Calculated properties

According to r2SCAN+rVV10//rev-vdW-DF2, AlH(hfac)* dissociation to AlH* + hfac* on the (0001) face of ruthenium (hfac: hexafluoroacetylacetonate) (remark: this method puts whole depositions too far uphill) has a reaction energy at infinite separation of the adsorbed species of 1.13 eV.